Simulation summary

WSSe, isolated sheet, two monolayers stacked with a 180° twist, selenium over hollow sites / PBE+D3(BJ) / cell length a: 3.220 Å / mean NN distance: 2.454 Å / thickness excluding van der Waals radii: 9.579 Å / vertical separation of the two layer centers: 6.318 Å
Mg<sub>2</sub>Cu<sub>2</sub>SnSb (P-4m2, no. 115), 1/1 SL / r2SCAN / density: 5.881 g/cc / mean NN distance: 2.672 Å / cell length a: 4.348 Å / unit cell dimension c: 6.217 Å / mean bond length at the Sn site for 4-fold coordination: 2.671 Å / mean bond length at the Sb site for 4-fold coordination: 2.673 Å